Simulation summary

- splitting of Ti(CH3)Cl2* into TiCl2* and CH3* on the C54-TiSi2(111) surface with silicon as the outermost layer: harmonic transition-state theory on r²SCAN+rVV10//rev-vdW-DF2 (remark: the same calculation in rev-vdW-DF2 missed its lab check on barriers) log10 of the reverse rate constant in s⁻¹ at 300 °C, per site at unit coverages 7.7